Computed values

* rock-salt tin arsenide (Fm-3m): r2SCAN meta-GGA mean on site force constant (Sn) 67 N/m, mean on site force constant (As) 72 N/m